First-principles data

An O atom (bonded to 2 Ga and 1 Zn; 3.32 Å from the defect) at interstitial H (charge -1; as a hydroxyl; nearest metals Zn at 2.4 Å, Ga at 2.4 Å, Ga at 2.4 Å, Zn at 2.5 Å and Ga at 2.6 Å) in amorphous Ga-Zn oxide (Ga:Zn = 2:1) was studied in LAK on r2SCAN geometries (remark: such values missed their lab check; a learned potential made the glass; metals trap two of the electrons; includes a lasting rearrangement of the glass), where its ¹⁷O NMR quadrupolar coupling parameter C_Q equals 5.47 MHz.

Substitutional Pb on the Cd site (Pb_{Cd}) in zinc-blende cadmium(II) sulfide (F-43m, no. 216) was studied in r2SCAN with HSE06 band edges, where its ZPL position for electron capture by a center of charge +1 equals 1.19 eV, its Franck–Condon shift for electron capture at charge +1 equals 0.34 eV, its mean phonon energy ħω for electron capture at q = +1 equals 32 meV, its lower-bound Huang-Rhys factor for capture of an electron by the defect with charge +1 equals 10.9, its classical barrier for nonradiative electron capture in the +1 charge state equals 0.52 eV and its 300 K emission peak width (FWHM) for capture of a CBM electron by the +1 charge state equals 0.33 eV.

Within r2SCAN meta-GGA, a Cu–Mg defect pair (Cuᵢ–Mg_{Hf}) in monoclinic hafnium dioxide (P2₁/c, no. 14) (net charge -1 e) (remark: such values missed their lab check) is found to have a mean initial-state O 1s binding energy shift of 2 atoms at 1.8 Å from the defect centre, relative to the pristine crystal of -0.38 eV, an O 1s XPS binding energy shift from the pristine host (initial-state approximation, one atom 1.9 Å away from the defect center) of -0.19 eV, an O 1s XPS binding energy shift from the pristine host (initial-state approximation, one atom 2.5 Å away from the defect center) of -0.75 eV, an initial-state O 1s core-level binding-energy shift relative to the perfect crystal (single atom 2.8 Å from the defect center, lower value of the 2 inequivalent sites at that distance) of -0.65 eV, an initial-state O 1s core-level binding energy shift relative to the pristine crystal for an atom 2.8 Å from the defect center (higher value of 2 inequivalent site types at that distance) of -0.44 eV and an O 1s XPS binding energy shift from the pristine host (initial-state approximation, one atom 3.0 Å away from the defect center) of 0.32 eV.

Within ωB97M-V/SMD//B3LYP-D4, aqueous H₂O₂ oxidation of Si–H in Si(SiH₃)₂F-H with F⁻ present, a cluster model of Si (1 mol dm⁻³ preassociated etchant, 3 further water molecules treated explicitly, oxidation in more than one elementary step) (remark: this method missed its lab check) is found to have a Gibbs free energy barrier at 25 °C (largest rise from the reactants or any preceding minimum, including off-path minima) of 84.0 kJ/mol and a log10 of the pseudo-first-order Eyring rate constant per bond in s⁻¹ at 25 °C and 1 mol/L preassociated etchant of -1.9.